[r²SCAN] Ba2SrZn6 in P6/mmm, #191: elastic stiffness constant C11 = 57.8 GPa, elastic stiffness constant C12 = 29.8 GPa, elastic stiffness constant C13 = 24.7 GPa, elastic stiffness constant C33 = 38.8 GPa, elastic stiffness constant C44 = 10.4 GPa
[r²SCAN] ordered CoPtGe0.5Si0.5 in P4mm, #99: elastic stiffness constant C11 = 278 GPa, elastic stiffness constant C12 = 160 GPa, elastic stiffness constant C13 = 170 GPa, elastic stiffness constant C33 = 314 GPa, elastic stiffness constant C44 = 36.7 GPa, elastic stiffness constant C66 = 70.2 GPa